Simulation summary

r²SCAN run on tetragonal ZnAu3Mg2 [P4/mmm] finished: nearest-neighbour Au–Zn distance = 2.74 angstrom, nearest-neighbour Mg–Au distance = 2.82 angstrom
r²SCAN run on rhombohedral Zn3CoZr2 [R-3m] finished: Zn–Zn nearest-neighbor distance = 2.56 angstrom, nearest-neighbour Co–Zn distance = 2.58 angstrom, nearest-neighbour Zr–Co distance = 3.00 angstrom